crystal	symmetry	case	functional	remark	result
Pb8SSe7	Pmmm	neutral Pb vacancy (site 4 of 4), 32-atom cell, from the pure elements	OFR2	doubtful: it includes the strain energy of another functional's geometry	defect formation energy 2.33 eV
Nb8Mo	I4/mmm	-	BEEF-vdW	-	DOS within ~0.2 eV of EF 1.372 states/eV per atom
V₂Sc₂GeSi	#99	-	PBEsol+DMFT	-	maximum dynamically screened moment of a d shell in the paramagnetic state 0.280 Bohr magnetons; largest unscreened (instantaneous) d-shell local moment 1.883 Bohr magnetons
Bi₂SSe₂	#62	(0 0 1) surface, film thickness 5.8 Å	SevenNet-l3i5 (machine-learned potential)	-	E_surf 0.19 J/m^2
SnZnCo	#40	-	r²SCAN+rVV10	doubtful: a missing or small moment may come from starting with too little spin, or none	E_form 0.05 eV atom⁻¹
SnIn₂Rh₂	#164	-	GGA-PBEsol	-	elastic stiffness coefficient c33 226.8 GPa; elastic stiffness coefficient c44 52.88 GPa; Poisson's ratio (Hill) 0.327; longitudinal sound velocity vl (polycrystalline) 4.624 km/s; transverse sound velocity vt of the polycrystalline aggregate 2.346 km/s; ΘD (elastic) 294.2 K
Nb₅Ta₈	#2	neutral tantalum antisite on the niobium site (Ta_Nb) (site 3 of 3), 26-atom simulation cell	r²SCAN+D3(BJ)	-	DOS within ~0.4 eV of EF 1.258 states/eV per atom
Ge₃Si	#156	-	HISS	-	calculated width of the largest electronic gap close to EF 0.928 eV; calculated HOMO-LUMO energy gap ΔEHL 0.928 eV
AuFrSe	#63	neutral vacancy on the gold sublattice (V_Au), 24-atom simulation cell	TASK	doubtful: the moment doesn't fit the electron count, so bands are partly filled on this k-mesh	net spin magnetic moment per cell 0.775 Bohr magnetons; largest local magnetic moment (spin contribution) 0.101 Bohr magnetons
Cs₂SeF₂Cl₄	#139	neutral vacancy on the cesium sublattice (V_Cs), 36-atom cell, μi = μi(pure element)	GGA-PBEsol	-	defect formation energy 5.02 eV
AuFeSb₄	#14	(0 1 0) surface, film thickness 6.4 Å	HSE06 hybrid DFT	doubtful	WF 4.69 eV
Sn₂Mg₅	#72	(0 1 0) surface, film thickness 14.1 Å	r2SCAN meta-GGA	-	calculated Eg 0.00 eV
AlIn₅P₄As₂	#6	substitutional tellurium on the phosphorus site (Te_P) (site 3 of 4), substitution level 1/16	r2SCAN meta-GGA	-	lattice parameter a 5.947 Å; unit-cell parameter b 4.196 Å; unit cell dimension c 12.57 Å; average distance from the dopant site to its 4 nearest neighbors 2.865 Å; relative change in volume per atom 1.957 %
Ga₂InZnBa	#44	-	HSE06 hybrid DFT	-	DOS within ~0.2 eV of EF 0.314 states/eV per atom
GaHf₃O	#63	-	HSE06 hybrid DFT	-	DOS within ~0.4 eV of EF 0.385 states/eV per atom
tetragonal BaO2	I4/mmm	(100) surface, 15.1 Å film	GGA-PBEsol	-	ionization potential (IP) 3.63 eV